Computed values

* Sr2HfZrO6 [Cm]: SCAN+rVV10 formation energy referenced to the C2/m phases of SrZrO3 and SrHfO3 0.453 meV per atom